First-principles data

Within r²SCAN, GdLuO3 (space group P63/mmc) (on the lattice of GdScO3) is found to have a net magnetic moment of 1.40 μB per atom. Al$_{3}$AgNiRh (space group #38) was studied in SCAN, where its density of states within about 0.2 eV of the Fermi level equals 0.340 states/eV per atom. InNaSb (space group #1) was studied in HLE16, where its hole mass (harmonic mean over directions) equals 0.439 m_e. Within r²SCAN, CdZnSr$_{4}$Ge$_{4}$O$_{2}$S$_{12}$ (space group #81) (remark: doubtful) is found to have a hole mass (harmonic mean over directions) of 1.833 m_e. PuCl$_{3}$ (space group #194) was studied in r²SCAN (remark: doubtful: the cell is unstable against strain in DFT), where its elastic constant C11 equals 34.35 GPa, its elastic constant C12 equals 102.8 GPa, its elastic constant C13 equals 33.81 GPa, its elastic constant C33 equals 145.6 GPa and its elastic constant C44 equals 11.74 GPa. Within GGA-PBEsol, V3Rh3Co2 (space group Immm) (at 12 GPa) is found to have a net magnetic moment of 0.06 μB per atom. Y$_{2}$S$_{3}$ (space group #70) (ε$_{biax}$ = +1% in the (001) plane) was studied in r²SCAN, where its hole mass (harmonic mean over directions) equals 0.635 m_e, its energy relative to the unstrained cell equals 1.578 meV/atom and its mean in-plane stress, positive in tension equals 1.020 GPa. Within r²SCAN, CdZnCu$_{4}$Ge$_{2}$S$_{2}$Se$_{6}$ (space group #8) (pressure: 1.5 GPa) is found to have a calculated band gap of 0.31 eV. C$_{14}$H$_{18}$Br$_{2}$At$_{2}$N$_{2}$ (space group #2) was studied in r²SCAN+D4, where its volume equals 12.4 Å³ per atom. Within r²SCAN, GaCo$_{4}$ (space group #87) (ferromagnetic order) is found to have a net magnetic moment of 1.33 μB per atom. Within r²SCAN+rVV10, InSb$_{3}$STe$_{5}$ (space group #8) is found to have a volume of 31.3 Å³ per atom. SnCa$_{3}$O$_{5}$ (space group #140) was studied in GGA-PBEsol, where its formation energy equals -2.37 eV per atom.